1. polar orthorhombic (Pca21) Hf0.5Zr0.5O2 with Mg on 3.12% of the cation sites and compensating vacancies on 1.56% of the O sites, on a (001) polar-phase template at -1% epitaxial strain, in its own energetically favored orientation, one Zr16Hf15MgO63 quasirandom configuration: PBEsol (remark: not checked against measurements) energy relative to the polar orthorhombic Pca2_1 film 0.0 meV per formula unit